Simulation summary

formula & symmetry & system & method & remark & result & observed \\
\hline
SnSi$_{5}$(010) & Imm2 & 17.8 Å thick hydrogen-passivated film & LDA & - & ionization potential 4.38 eV & - \\
NiAs-type CrSe(10$\bar{1}$0) & - & d$_{slab}$ = 13.1 Å & PBE & not the ground state & WF 4.59 eV & - \\
IrPd(11$\bar{2}$0) & R$\bar{3}$m & d$_{slab}$ = 5.4 Å & PBEsol & - & average nearest-neighbour interatomic distance 2.554 Å; film thickness t from the outermost nuclear positions 4.183 Å; minimum interatomic distance 2.500 Å & - \\
ordered Zr$_{0.5}$Hf$_{0.5}$N(110) & P4/mmm & d$_{slab}$ = 4.5 Å & PBEsol & - & calculated VBM–CBM gap 0.00 eV & - \\
W$_{2}$MoN$_{3}$ & P3m1 & zirconium incorporated on the tungsten sublattice (site 1 of 4), 6.25% Zr substitution & PBE & - & electronic DOS in a window of about ±0.4 eV centered on the Fermi energy 0.666 states/eV per atom & - \\
YScN$_{2}$ & C2/m & - & PBEsol & - & softest optical mode frequency at q = 0 (negative if unstable) 98.59 cm^-1 & - \\
1T-CoTe$_{2}$ & - & 2D slab, 1-layer & PET-OMat-S (machine-learned potential) & doubtful: it includes the strain energy of another functional's geometry & ΔH$_{f}$ -0.16 eV atom⁻¹ & - \\
Hf$_{2}$ZrS$_{3}$Se$_{3}$ & P3m1 & bromine incorporated on the sulfur sublattice (site 3 of 3), 1 out of 12 & PET-OMat-S+D3(BJ) (machine-learned potential) & - & ΔE$_{sub}$ 0.21 eV & - \\
AgGaTe$_{2}$ & I$\bar{4}$2d & tin incorporated on the gallium sublattice, 1 out of 8 & PBEsol & - & a-axis length 6.333 Å; c-axis lattice parameter 12.16 Å; ⟨d$_{NN}$⟩ (dopant site, 4-fold coordination) 2.873 Å; volume change per atom 2.213 % & - \\
Na2TaNbS6 & R3 & - & PBE & - & volume 21.8 Å³/atom & - \\
Pb$_{3}$S$_{2}$Se(110) & I4/mmm & d$_{slab}$ = 11.9 Å & LDA & doubtful: it includes the strain energy of another functional's geometry & surface formation energy 0.30 J m-2 & - \\
barite-type KO$_{4}$Cl(001) & - & d$_{slab}$ = 11.2 Å & PBE0@PBE & - & calculated VBM–CBM gap 8.19 eV & bulk KO4Cl (Pnma): band gap = 6.0 eV (approximate value) \\
HfCoNiSi$_{2}$(100) & I$\bar{4}$m2 & d$_{slab}$ = 5.5 Å & LDA & - & calculated VBM–CBM gap 0.00 eV & - \\
CdSn$_{5}$S$_{6}$ & Pm & indium incorporated on the tin sublattice (site 3 of 5), 1 out of 10 & r²SCAN+rVV10 & doubtful & cell spin magnetic moment 0.444 μB; maximum site-projected spin moment 0.067 μB & - \\
CoAg(11$\bar{2}$0) & P$\bar{6}$m2 & d$_{slab}$ = 6.7 Å & PBEsol & - & WF 4.39 eV & - \\
WGeSi(001) & Cmcm & d$_{slab}$ = 9.3 Å & PET-MAD-S 1.6 (machine-learned potential) & - & surface formation energy 1.70 J m-2 & - \\
SiGe & Cm & - & PBEsol & - & ΔH$_{f}$ 0.02 eV atom⁻¹ & - \\
LiBa$_{3}$Ru$_{2}$O$_{9}$ & P6$_{3}$/mmc & platinum incorporated on the ruthenium sublattice, 1 out of 4 & r²SCAN & not the ground state; doubtful: it includes the strain energy of another functional's geometry & ΔE$_{sub}$ 2.60 eV & - \\
TiMoSi2 & Pmn21 & (100) surface, 5.9 Å film & PET-OMat-S (machine-learned potential) & - & surface formation energy 1.83 J m-2 & - \\
WMo3Te8 & P-6m2 & Al substituting for Mo (site 2 of 2), 1 in 9 & rev-vdW-DF2 & - & a-axis length 3.549 Å; c-axis lattice parameter 28.20 Å; ⟨d$_{NN}$⟩ (dopant site, 6-fold coordination) 2.806 Å; volume change per atom 0.883 % & - \\
Al2S3 & R-3c & - & PBE0@PBE & - & calculated VBM–CBM gap 4.09 eV & Al2S3 (wurtzite): band gap = 4.1 eV (298 K) \\
NiAl$_{3}$(010) & C2/m & d$_{slab}$ = 4.2 Å & EAM (force field) & - & surface formation energy 1.43 J m-2 & - \\
ordered PtGe$_{0.5}$Si$_{0.5}$(010) & P2$_{1}$/m & d$_{slab}$ = 3.7 Å & PBE & - & surface formation energy 0.85 J m-2 & - \\
CaSO4 & F-43m & (110) surface, 6.0 Å film & PBE+D4 & doubtful: it includes the strain energy of another functional's geometry & surface formation energy 0.22 J m-2 & - \\